DFT results

amorphous SiO2 with 1.4 free OH per nm², etch step (*O)3SiF + HF(g) + NH3(g) → (*O)2SiF2 + *OH + NH3(g) (HF breaking the Si-O back bond, with NH3 as the proton's relay), at the Si that starts bonded to F at 1.58, O at 1.63, O at 1.63 and O at 1.65 Å, whose 1.65 Å bond breaks, 1.45 nm² cell by HSE06-D3(BJ)//r2SCAN+rVV10 (remark: r2SCAN+rVV10 missed its lab check on barriers; a barrierless path may exist; a higher saddle may lie on the way; one patch of a glass that a learned potential made; one site of one small amorphous model; the saddle covers only a later part of the step; the surface is metastable, as it has a lower form) -> forward barrier from the starting geometry of the path 0.07 eV, transition state energy ETS referenced to the free reactants -1.29 eV, overall Ea (max. rise from any state to a later one, incl. desorption) 0.58 eV